DFT results

| Formula | Space group | Functional | Plasma energy ħω_p [eV] | Root mean square (RMS) electron velocity on the Fermi surface [×10⁵ m/s] | Bulk resistivity × electron mean free path [×10⁻¹⁶ Ω m²] |
|---|---|---|---|---|---|
| AgAu$_4$Ba | F-43m | r2SCAN | 4.20 | 5.74 | 18.8 |